Simulation summary

the aqueous equilibrium [Pb(C2H3O2)(H2O)3]⁺ + C2H3O2⁻ ⇌ [Pb(C2H3O2)2(H2O)] + 2 H2O, ligand, in any protonation state: acetate by ωB97M-V/SMD//B3LYP-D4 with no outer waters (remark: this method missed its lab check; the method's mean absolute error on like measurements is 9.3 log units) → log10 of the stability constant at 25 °C 7.1, standard molar Gibbs energy of reaction at 25 °C -40.7 kJ mol⁻¹
ligand substitution [Au(CH3N5)(OH)(H2O)2]²⁺ + CH2N5⁻ ⇄ [Au(CH3N5)2(OH)2]⁺ + H2O in aqueous medium, ligand, in any protonation state: 5-aminotetrazolate by PBE0-D3(BJ)/SMD//B3LYP-D4 with 12 explicit outer waters (remark: the same calculation in ωB97M-V/SMD missed its lab check; the method's mean absolute error on like measurements is 3.3 log units) → log10 of the stability constant at 25 °C 11.5
the aqueous equilibrium [Ag(C2O4)(H2O)2]⁻ + C2O4²⁻ ⇌ [Ag(C2O4)2(H2O)]³⁻ + H2O, ligand, in any protonation state: oxalate by PBE0-D3(BJ)/SMD//B3LYP-D4 with 12 explicit outer waters (remark: the same calculation in ωB97M-V/SMD missed its lab check; the method's mean absolute error on like measurements is 3.3 log units) → log10 of the stability constant at 25 °C -1.3
aqueous equilibrium [Ni(C2H3O2)2(H2O)3] + C2H3O2⁻ ⇌ [Ni(C2H3O2)3(H2O)3]⁻, ligand, in any protonation state: acetate by ωB97M-V/SMD//B3LYP-D4 with no outer waters (remark: this method missed its lab check; the method's mean absolute error on like measurements is 9.3 log units) → log10 of the stability constant at 25 °C 3.5, standard molar Gibbs energy of reaction at 25 °C -19.9 kJ mol⁻¹